When MgCd2ZnS4 in P3m1 (+2% uniaxial strain along [1-100], other dimensions held) is calculated with DFT (r2SCAN), the conduction-band effective mass is 0.20 m₀. We ran DFT (PBEsol) on ZrHf3O8 in P-4m2, #115 and found that its conduction-band effective mass is 0.90 m₀. We ran DFT (PBEsol) on anti-K2NiF4-type Ca4As2O and found that its conduction-band effective mass is 0.26 m₀. When TaLaBa2O6 in R-3, #148 is calculated with DFT (PBE) (remark: doubtful), the conduction-band effective mass is 0.87 m₀. When BaCaHf2O6 in P4/mmm (on the lattice of BaSrHf2O6) is calculated with DFT (PBEsol), the conduction-band effective mass is 0.48 m₀. When AlGa2As3 in P3m1, #156 is calculated with DFT (PBEsol), the conduction-band effective mass is 0.05 m₀. We ran PBE+D3(BJ) on Mg2GeSiO6 in Cc, #9 and found that its conduction-band effective mass is 0.43 m₀. When S in P3_221, #154 (at 4.5 GPa) is calculated with SCAN, the conduction-band effective mass is 0.82 m₀. When a sheet of PbO (on the lattice of SnO) is calculated with DFT (PBEsol) (remark: doubtful: it relaxed to a cell whose proportions differ from the given one's by over 8%), the conduction-band effective mass is 0.33 m₀. We ran mBJ on dolomite (MgCaC2O6) (remark: doubtful) and found that its conduction-band effective mass is 3.02 m₀. We ran PBEsol+D3 on LiNaS2 in P3m1, #156 (+0.5% biaxial strain in the (0001) plane) and found that its conduction-band effective mass is 0.54 m₀. When Sn3PO4F3 in R3 is calculated with DFT (PBE), the conduction-band effective mass is 0.88 m₀. We ran DFT (r2SCAN) on Al4CdMgO8 in F-43m, #216 and found that its conduction-band effective mass is 0.36 m₀. We ran DFT (PBE) on TiSnMg2O6 in P4mm, #99 and found that its conduction-band effective mass is 0.58 m₀. We ran DFT-LDA on Na3RbO2 in P-3m1, #164 (on the lattice of RbAg3O2) (remark: doubtful: the gap is so narrow that the bands may be inverted) and found that its conduction-band effective mass is 0.20 m₀. We ran AM05 on Pb2LiO6I in Fm-3m, #225 (-3% biaxial strain in the (111) plane) and found that its conduction-band effective mass is 0.80 m₀. We ran DFT (PBE) on InRbTe2 in I4/mcm, #140 and found that its conduction-band effective mass is 0.32 m₀. We ran DFT (PBEsol) on AgLi2Cl3 in Immm, #71 (+2.4% biaxial strain in the (100) plane, other dimensions held) and found that its conduction-band effective mass is 0.42 m₀. We ran PBE+D3(BJ) on Mo2SSe3 in P3m1, #156 (+1.5% shear strain between [1-100] and [11-20]) (remark: doubtful) and found that its conduction-band effective mass is 0.55 m₀. We ran DFT (PBEsol) on TaPb2ScO6 in Pmm2, #25 and found that its conduction-band effective mass is 0.32 m₀. When an atomically thin sheet of CuAuO4F2 is calculated with LDA+U, the conduction-band effective mass is 3.11 m₀. We ran DFT (PBEsol) on an atomically thin sheet of FeScCl6 (-1% biaxial strain in its plane) (remark: doubtful) and found that its conduction-band effective mass is 2.89 m₀. We ran DFT (PBEsol) on BaCaTi2O6 in P4/mmm (+1% uniaxial strain along [001]) and found that its conduction-band effective mass is 0.55 m₀. When ZnMg6O7 in R-3m, #166 is calculated with DFT (PBEsol), the conduction-band effective mass is 0.42 m₀.